First-principles data

Crystal	Symmetry	Functional	E_form [eV/atom]
Pb2(VO)3(SeO3)5	Pnma	B3LYP	-1.50